Computed values

the reaction Rh(acac)3* → Rh(acac)2* + acac* on Rh(111) precovered with 3.8 NH per nm² (1.57 nm² cell, acac: acetylacetonate) was studied in rev-vdW-DF2 (remark: this method missed its lab check on clean surfaces' barriers; any barrier to entering the layer is left out; only an estimate, as no saddle converged), where its ETS relative to the gas-phase reactant equals -0.18 eV.

the gas-phase reaction TiCp2Me2 + HF → TiCpMe2F + CpH was studied in transition-state theory on ωB97M(2)//PBE0-D3(BJ) (remark: not checked against measurements; the barrier from the reactants' complex may be much higher), where its log10 of the pseudo-first-order rate constant in s⁻¹ at 100 Pa of co-reactant and 200 °C equals -6.8, its log10 of the pseudo-first-order rate constant in s⁻¹ at 100 Pa of co-reactant and 300 °C equals -5.0 and its log10 of the pseudo-first-order rate constant in s⁻¹ at 100 Pa of co-reactant and 400 °C equals -3.8.

Within r2SCAN+rVV10 on rescaled rev-vdW-DF2 geometries, substitutional Sb at the Ir site 4.4 Å below the Al/Ir-terminated IrAl(110) surface (remark: the same calculation in rev-vdW-DF2 missed its lab check on pure metals) is found to have a substitution energy E_sub with SbH3 gas minus 3/2 H2 as the Sb reservoir and solid Ir as the Ir reservoir of 3.81 eV.

Within DD-PBE0 on HSE06 geometries, N on O's site next to interstitial H in alpha-quartz SiO2 (P3221) (charge +1, spin 1/2, about C1 symmetry, nucleus: O with 2 Si at 1.61 to 1.62 Å, 3.26 Å from the atom with the most spin) is found to have a ¹⁷O A_iso of -2.21 MHz, a ¹⁷O dipolar hyperfine coupling T (A∥ = a_iso + 2T) of -0.94 MHz, a nuclear quadrupole coupling constant of ¹⁷O of -5.33 MHz and a site spin magnetisation (Voronoi-cell integration) of 0.004 electrons.

A Si dangling bond (backed by three Si) (charge 0; spin moment 1 μB; 0.7 Å into the Si from the Si/SiO2 interface at the channel's upper face; nearest its centre are Si at 0.0 Å, Si at 2.3 Å and Si at 2.3 Å) in a stack of Al-doped HfO2/SiO2 on Si(001) was studied in PBEsol on HSE06 geometries (remark: atoms' shifts narrowly missed their lab check; one small model of the interface), where its defect-induced Si 2p core-level binding-energy shift without final-state effects, for an individual atom 0.0 Å from the defect centre equals 0.27 eV, its change in Si 2p binding energy on introducing the defect (initial-state model, 2-atom average at 2.3 Å from the defect centre) equals 0.09 eV, its defect-induced Si 2p core-level binding-energy shift without final-state effects, for an individual atom 2.4 Å from the defect centre equals 0.00 eV, its defect-induced O 1s core-level binding-energy shift without final-state effects, for an individual atom 3.3 Å from the defect centre equals -0.03 eV, its defect-induced Si 2p core-level binding-energy shift without final-state effects, for an individual atom 3.4 Å from the defect centre equals 0.06 eV and its defect-induced Si 2p core-level binding-energy shift without final-state effects, for an individual atom 3.5 Å from the defect centre equals 0.03 eV.

Within RPBE//rev-vdW-DF2, the reaction 1/2 [RhCl(PF3)2]2(g) + 4/3 Al(CH3)3(g) → RhAl(s) + 1/3 AlCl3(g) + 2 PF3(g) + 4 CH3(g) (remark: this method missed its lab check, putting depositions too far uphill) is found to have an electronic energy change of the reaction, ΔE of 4.50 eV, a reaction Gibbs energy at 200 °C with all gaseous species at partial pressures of 1 bar of 0.98 eV, a reaction Gibbs energy at 300 °C with all gaseous species at partial pressures of 1 bar of 0.35 eV and a reaction Gibbs energy at 400 °C with all gaseous species at partial pressures of 1 bar of -0.27 eV.

Within r2SCAN with HSE06 band edges, P on O's site in YAG (Y3Al5O12) (Ia-3d) (with the pure elements as reservoirs) (remark: not checked against measurements) is found to have an energy of defect formation with the Fermi level at the gap centre of 8.67 eV and a lowest-formation-energy charge state at midgap of 1 e.

The etch reaction MgCl2(s) + 2 HI(g) → MgI2(g) + 2 HCl(g) of bulk MgCl2 crystal (R-3m) was studied in rev-vdW-DF2//r2SCAN+rVV10 (remark: only r2SCAN+rVV10 has a lab check's verdict), where its overall reaction energy, normalized per atom removed equals 2.33 eV.